{"formula": "oxygen vacancy with an added nitrogen atom near the interface of Al₂O₃ deposited on GaN(0001)", "case": "GaN(0001̄)/a-Al₂O₃, N face, interface 2, distance 1.1 Å into a-Al₂O₃", "xc": "DFT-HSE06", "remark": "one site in one model; the defect moves or rebonds away from this site; not checked against measurements", "energy gain on capture of a free N atom (positive if bound) without change of the charge state 0 [eV]": 5.96, "energy gain on capture of a free N atom (positive if bound) without change of the charge state -1 [eV]": 7.82, "Eb vs. free N atom (EF = Ev + Eg/2 in GaN, > 0 if bound) [eV]": 5.96, "BE w.r.t. free N atom (positive = bound, EF at GaN CB edge) [eV]": 7.25}
{"formula": "V_O + N near the interface of o-HfO₂(100) on amorphous SiO₂", "case": "offset 0.7 Å from interface no. 1 toward the interior of the orthorhombic HfO₂", "xc": "HISS", "remark": "one site in one model; a lower state of another sort isn't counted; not checked against measurements", "energy gain on capture of a free N atom (positive if bound) without change of the charge state +2 [eV]": 1.85, "binding energy (positive if bound) relative to a free N atom (Fermi level at mid-gap of orthorhombic HfO2) [eV]": 2.34}